| formula | symmetry | case | functional | result | lab value |
|---|---|---|---|---|---|
| ZrS | No. 129 | biaxial ε∥ = +0.8%, (110) plane | r²SCAN | unit cell dimension a 3.610 angstrom; lattice parameter c 5.599 angstrom; mass density 5.610 g/cm^3; mean nearest-neighbor separation 2.618 angstrom; shortest center-to-vertex distance in the Zr coordination polyhedron 2.618 angstrom; longest Zr bond length in the first coordination shell 2.904 angstrom | unstrained ZrS (tetragonal, P4/nmm): a = 3.55, c = 6.31 Å |
| PdNi2Al | No. 123 | -1.5% uniaxial deformation along [001] | r²SCAN | unit cell dimension a 3.642 angstrom; lattice parameter c 3.667 angstrom; mass density 8.562 g/cm^3; mean nearest-neighbor separation 2.575 angstrom; shortest center-to-vertex distance in the Al coordination polyhedron 2.575 angstrom; longest Al bond length in the first coordination shell 2.584 angstrom | - |
| Mg2NiN2 | No. 12 | biaxial ε∥ = +3%, (001) plane | r²SCAN | unit cell dimension a 10.72 angstrom; b 4.226 angstrom; lattice parameter c 6.624 angstrom; mass density 3.590 g/cm^3; mean nearest-neighbor separation 1.942 angstrom; shortest center-to-vertex distance in the Ni coordination polyhedron 1.790 angstrom | - |
| ordered In0.5Al0.25Ga0.25Se | No. 121 | - | r²SCAN | unit cell dimension a 8.243 angstrom; lattice parameter c 6.063 angstrom; mass density 5.177 g/cm^3; mean nearest-neighbor separation 2.556 angstrom | - |
| CaMn2O8 | No. 164 | - | r2SCAN+D3(BJ) | unit cell dimension a 6.021 angstrom; mass density 2.945 g/cm^3; mean nearest-neighbor separation 1.655 angstrom | - |
| Nb3V2 | Fmmm | - | PBEsol | unit cell dimension a 4.442 angstrom; b 4.450 angstrom; lattice parameter c 15.91 angstrom; mass density 8.038 g/cm^3; mean nearest-neighbor separation 2.703 angstrom; average bond length from Nb to its 8 closest atoms 2.749 angstrom | - |
| BaPb2F6 | No. 71 | 2.5 GPa | r²SCAN | unit cell dimension a 4.217 angstrom; b 5.946 angstrom; lattice parameter c 12.58 angstrom; mass density 7.009 g/cm^3; mean nearest-neighbor separation 2.542 angstrom; shortest center-to-vertex distance in the Pb coordination polyhedron 2.526 angstrom | - |
| Tl2O2FI | No. 25 | - | r2SCAN+D3(BJ) | unit cell dimension a 3.766 angstrom; b 4.182 angstrom; lattice parameter c 7.583 angstrom; mass density 8.159 g/cm^3; mean nearest-neighbor separation 2.329 angstrom; average bond length from F to its 2 closest atoms 2.271 angstrom | - |
| YHfAl | P4/nmm | - | r²SCAN | unit cell dimension a 4.303 angstrom; lattice parameter c 7.969 angstrom; mass density 6.625 g/cm^3; mean nearest-neighbor separation 2.997 angstrom | - |
| Ag3PO4 | No. 164 | - | HSE06 | unit cell dimension a 6.833 angstrom; lattice parameter c 5.748 angstrom; mass density 5.981 g/cm^3; mean nearest-neighbor separation 1.812 angstrom; shortest center-to-vertex distance in the Ag coordination polyhedron 2.261 angstrom; longest Ag bond length in the first coordination shell 2.675 angstrom | Ag3PO4 (P-43n): density 6.37 g/cm³ |
| TlHS | No. 2 | - | rVV10 | unit cell dimension a 4.071 angstrom; b 4.077 angstrom; mass density 5.489 g/cm^3; mean nearest-neighbor separation 2.020 angstrom; average bond length from Tl to its 4 closest atoms 2.718 angstrom | - |
| Hf3Zn2In | P4/mmm | +1% uniaxial strain along [001] | r²SCAN | unit cell dimension a 3.028 angstrom; lattice parameter c 12.41 angstrom; mass density 11.40 g/cm^3; mean nearest-neighbor separation 2.895 angstrom; shortest center-to-vertex distance in the In coordination polyhedron 3.028 angstrom; longest In bond length in the first coordination shell 3.183 angstrom | - |